1. H-covered Si0.5Ge0.5(001)-2×1, coherently strained to Si (−2.0% in-plane strain), reaction H* + H* → H2(g) (recombinative desorption) at neighbouring atoms of two dimers in one row (Si-H and Si-H), 2.36 nm² simulation cell: transition-state theory on HSE06-D3(BJ)//r2SCAN+rVV10 (remark: r2SCAN+rVV10 missed its lab check on barriers; one random arrangement of the alloy) log10 of the rate constant of crossing the barrier in s⁻¹ (400 °C) -3.0, log10 of the rate constant of crossing the barrier in s⁻¹ (600 °C) 1.0, log10 of the rate constant of crossing the barrier in s⁻¹ (800 °C) 3.5, log10 of the rate constant of crossing the barrier in s⁻¹ (1000 °C) 5.3
2. clean Si(001)-(2×1) with rebonded SB steps, reaction SiHCl3(g) → SiCl3* + H* (dissociative adsorption) at two neighbouring rebonded atoms at a step's foot (bare Si and bare Si), 4.73 nm² simulation cell: transition-state theory on rev-vdW-DF2//r2SCAN+rVV10 (remark: r2SCAN+rVV10 missed its lab check on barriers; a structure isn't fully relaxed; its electronic state is in doubt; the steps were kept buckled, though a level form with spins is lower in some methods) log10 of the rate constant of crossing the barrier in s⁻¹ (from the adsorbed state, 800 °C) 11.8, log10 of the rate constant of crossing the barrier in s⁻¹ (from the adsorbed state, 1000 °C) 11.8
3. amorphous SiO2 with a surface OH concentration of 4.1 per nm², reaction O-SiHMe2* + H2O → O-SiMe2(OH)* + H2 (co-reactant's ligand exchange; following O-H* + SiH2Me2 → O-SiHMe2* + H2; the grafted Si is bonded to one O of the surface), 1.45 nm² simulation cell: transition-state theory on RPBE//r2SCAN+rVV10 (remark: r2SCAN+rVV10 missed its lab check on barriers; one patch of a glass that a learned potential made) log10 of the rate constant of crossing the barrier in s⁻¹ (from the adsorbed state, 300 °C) -4.3
4. Ge(001)-(2×1)-H surface with the in-plane lattice strained +1.5% from its unstrained value, reaction H* + H* → H2(g) (recombinative desorption; both atoms leave one Ge atom) with both atoms from the first of two neighbouring top atoms that aren't dimerised (GeH-H and GeH-H), 2.64 nm² simulation cell: transition-state theory on r2SCAN+rVV10 (remark: this method missed its lab check on barriers) log10 of the rate constant of crossing the barrier in s⁻¹ (300 °C) -0.3, log10 of the rate constant of crossing the barrier in s⁻¹ (400 °C) 1.7, log10 of the rate constant of crossing the barrier in s⁻¹ (500 °C) 3.3
5. 4H-SiC(000-1) with all other sites capped by H, reaction NH2* → NH* + H* (decomposition of an adsorbed fragment; the group's H moves to a surface C atom that is two bonds from its site) at two neighbouring top atoms (C-NH2 and bare C), 0.98 nm² simulation cell: transition-state theory on HSE06-D3(BJ)//r2SCAN+rVV10 with a ωB97M-V cluster correction (remark: r2SCAN+rVV10 missed its lab check on barriers) log10 of the rate constant of crossing the barrier in s⁻¹ (1100 °C) 8.0, log10 of the rate constant of crossing the barrier in s⁻¹ (1350 °C) 8.8, log10 of the rate constant of crossing the barrier in s⁻¹ (1600 °C) 9.4